Calculated properties

Within PBE+D3(BJ), monoclinic Cd2Bi2O4BrCl in Pm is found to have an average Cl nearest-neighbor distance of 2.560 angstrom and an average Br nearest-neighbor distance of 2.645 angstrom.